{"compound": "freestanding (111)-oriented ZrO₂ thin film 6 cation layers thick, cut from the ferroelectric orthorhombic Pca2_1 phase", "system": "polar c axis, 1 OH⁻ and 1 H⁺ on the positive and negative faces respectively, doping 2 Gd_Zr and 1 O vacancy per 46 Å², dopants in the slab center", "method": "r²SCAN on r²SCAN+rVV10 geometries", "remark": "not checked against measurements; the doped film is only metastable; sensitive to the arrangement of H; its sign can depend on which middle layer the dopants took", "change on doping in the vacuum-level step (polarization's positive face minus polarization's negative face) [eV]": 0.54}
{"compound": "vacuum-separated ZrO₂ (101) slab containing 6 cation planes and constructed from the tetragonal structure (space group P42/nmc)", "system": "indexed on a 3.6 × 3.6 × 5.2 Å cell, with 2 H2O taken up on each face, doped with 2 Al for Zr and 1 O vacancy per 45 Å² cell, dopants in the second cation layer", "method": "PBEsol on r²SCAN+rVV10 geometries", "remark": "not checked against measurements; includes a lasting rearrangement of the host; sensitive to the arrangement of H", "change on doping in the vacuum-level step (face near the dopants minus far face) [eV]": -0.86}
{"compound": "unsupported (-111) nanosheet comprising 6 cationic layers of m-Hf₀.₅Zr₀.₅O₂ (P21/c)", "system": "Hf and Zr in alternate planes, with 2 H2O taken up on each face, doped with 1 Sr for Hf and 1 O vacancy per 44 Å² cell, dopants in the second cation layer at the face with the higher vacuum level before doping", "method": "PBEsol on r²SCAN+rVV10 geometries", "remark": "not checked against measurements; sensitive to the arrangement of H", "change on doping in the vacuum-level step (face with the higher vacuum level before doping minus face with the lower vacuum level before doping) [eV]": -0.57}
{"compound": "freestanding (001)-oriented Hf₀.₅Zr₀.₅O₂ thin film 6 cation layers thick, cut from the ferroelectric orthorhombic Pca2_1 phase", "system": "polar axis c, Hf and Zr in alternate planes, 1×2 cell, with 2 × (OH⁻ added on the positive face and H⁺ added on the negative face), doped with 1 N for O and 1 F for O per 53 Å² cell, dopants in the outermost cation layer at the polarization's negative face", "method": "r²SCAN on r²SCAN+rVV10 geometries", "remark": "not checked against measurements; sensitive to the arrangement of H", "change on doping in the vacuum-level step (polarization's positive face minus polarization's negative face) [eV]": -0.85}